At the SevenNet-l3i5 (machine-learned potential) level, orthorhombic Sr₃PbCu₂O₄F₄ (Amm2) shows a VRH shear modulus G of 37.72 GPa, an E_Hill of 98.53 GPa, a highest phonon frequency at q = 0 for the cell used in the calculation of 415.1 cm-1, a mixing energy relative to Sr₂CuO₂F₂ and Pb₂CuO₂F₂ in the I4/mmm structure of -7.587 meV per atom, a Poisson's ratio (Hill) of 0.306 and a longitudinal wave velocity of the polycrystalline aggregate of 4.819 km/s.
According to PBEsol, Ba5In2Sn (Fmmm) has a DOS within ~0.4 eV of EF of 1.083 states/eV per atom.
According to MS-B86bl, a (110)-oriented surface of pyrite-type GeN₂ (9.9 Å film) (remark: doubtful) has a work function Φ of 4.82 eV.
According to PET-OMat-S (machine-learned potential), hexagonal Ca₂HfIr₃ (P6₃/mmc) has a formation energy from the elements of -0.63 eV/atom.